Computed values

Compound & Symmetry & Method & Remark & Result \\
\hline
Rb2ScF5 & C2/m & r²SCAN & - & average Bader charge of Rb 0.91 e; average Bader charge of Sc 2.23 e; average Bader charge of F -0.81 e \\
Ba6OS2Se3 & C2/m & r2SCAN+rVV10 & - & bulk elastic modulus 45 GPa \\
CoSb3Zr5 & P63/mcm & r²SCAN & - & Zr 4d projected DOS at the Fermi level (states/eV per Zr atom) 0.68; Co 3d projected DOS at the Fermi level (states/eV per Co atom) 0.67; Sb 5s projected DOS at the Fermi level (states/eV per Sb atom) 0.011; Sb 5p projected DOS at the Fermi level (states/eV per Sb atom) 0.098 \\
Ba3Sn2Zn2 & C2/m & r²SCAN & - & formation energy -0.5 eV per atom \\
Co3Ga16Sc4 & P4/mmm & r²SCAN & - & V_zz at the Sc nucleus 1.05 ×10²¹ V/m²; asymmetry parameter of the electric field gradient at Sc 0.63; absolute value of the nuclear quadrupole coupling constant of scandium 5.58 MHz; highest pure quadrupole resonance frequency of scandium 1.15 MHz \\
Mg2PdGa & P21/m & r²SCAN & - & Pd 4d projected DOS at the Fermi level (states/eV per Pd atom) 0.15; Ga 4s projected DOS at the Fermi level (states/eV per Ga atom) 0.066; Ga 4p projected DOS at the Fermi level (states/eV per Ga atom) 0.59 \\
Pd7Rh & Fm-3m & r²SCAN & metallic, and in good metals electrons carry most of the heat & bulk-to-shear modulus ratio 2.89; compressional wave velocity 4.79 km/s; transverse sound velocity 2.33 km/s; Debye sound velocity v_D 2.62 km/s; characteristic Debye temperature Θ 317 K; amorphous limit of the lattice thermal conductivity 0.87 W/m-K \\
Ag2Ba3In & Cmmm & r²SCAN & - & single-crystal elastic constant C44 14.9 GPa; single-crystal elastic constant C55 16.2 GPa; single-crystal elastic constant C66 11.7 GPa \\
Ba2InIrO6 & C2/m & r²SCAN & - & density 7.78 g/cm3 \\
Cu2Y3 & Cmmm & r²SCAN & - & average Bader charge of Y 0.99 e; average Bader charge of Cu -1.49 e \\
Cu5Ti & Cmmm & r²SCAN & - & mean interband ε″ (800–2500 nm) 30 \\
Ba2CaO18P4V2 & Pc & r²SCAN & - & energy above the convex hull 16 meV atom⁻¹; E_coh 5.76 eV per atom; density 3.83 g/cm3 \\
Al4AuRuY2 & Amm2 & r²SCAN & - & bare conduction-electron plasma energy E_p 3.61 eV; smallest principal Drude plasma energy ħω_p 2.62 eV; lowest plasmon energy 15.32 eV; −Re(ε)/Im(ε) at a wavelength of 633 nm 0.04; absorptance averaged over the solar spectrum in the opaque limit 44 %; visible transmittance T_vis at a film thickness of 10 nm 25 % \\
Au2Ca2In & Immm & r²SCAN & - & Ca 3d projected DOS at the Fermi level (states/eV per Ca atom) 0.36; Au 5d projected DOS at the Fermi level (states/eV per Au atom) 0.080; In 5s projected DOS at the Fermi level (states/eV per In atom) 0.038; In 5p projected DOS at the Fermi level (states/eV per In atom) 1.05 \\
Cu2La2O6Sr & I4/mmm & r2SCAN+U & - & net magnetic moment μ 0.0 μ_B/atom \\
AlAu3Ga4Sr2 & P-4m2 & r²SCAN & - & Sr 4d projected DOS at the Fermi level (states/eV per Sr atom) 0.44; Au 5d projected DOS at the Fermi level (states/eV per Au atom) 0.10; Ga 4s projected DOS at the Fermi level (states/eV per Ga atom) 0.046; Ga 4p projected DOS at the Fermi level (states/eV per Ga atom) 0.47; Al 3p projected DOS at the Fermi level (states/eV per Al atom) 0.23 \\
As4Sr3 & Fdd2 & HSE & - & calculated E_g 1.1 eV \\
KAlPo2 & I4/mcm & r2SCAN+rVV10 & - & electron band mass 0.31 m_0 \\
Mg6CoSn2 & P-62m & r²SCAN & - & V_zz at the Co nucleus 6.85 ×10²¹ V/m²; asymmetry parameter of the electric field gradient at Co 0.00; absolute value of the nuclear quadrupole coupling constant of cobalt 69.5 MHz; highest pure quadrupole resonance frequency of cobalt 14.9 MHz; V_zz at the Sn nucleus 21.6 ×10²¹ V/m²; asymmetry parameter of the electric field gradient at Sn 0.00 \\
Sc3ZnC & Pm-3m & r²SCAN & - & real permittivity ε′ at 633 nm 14; ε″(633 nm) 11 \\
O6RbTaTe & P-31c & r²SCAN & - & formation energy -2.1 eV per atom \\
AlIr4MgSc2 & P4/mmm & r²SCAN & - & worst-axis ρ_0λ 13.3 ×10⁻¹⁶ Ω m² \\
Cl15NiTh6 & Im-3m & r2SCAN+rVV10 & - & local magnetic moment on Ni 0.32 μ_B; local magnetic moment on Th 0.03 μ_B \\
ordered Rb0.5K0.5F & R-3m & r²SCAN & - & volume per atom 21 Å3/atom \\